{"formula": "amorphous Al₂O₃ with 7.2 OH/nm²", "case": "reaction O-[C6H15Si]* + MoCl5 → O-MoCl4* + [C6H15Si]Cl at a full inhibitor layer of butyl(dimethylamino)dimethylsilane (bound by SiMe2(nBu)(NMe2) + H* → SiC6H15* + C2H7N; 2.7 per nm²), less one molecule per cell,, surface cell area 1.11 nm²", "xc": "HSE06-D3(BJ)//r²SCAN+rVV10", "remark": "not checked against measurements; one patch of a glass that a learned potential made; the reference layer relaxed to a lower form; the slab has a lower form", "reaction energy from the separated reactants to the adsorbed products [eV]": -1.59, "reaction energy including product desorption, relative to the separated reactants [eV]": -1.36}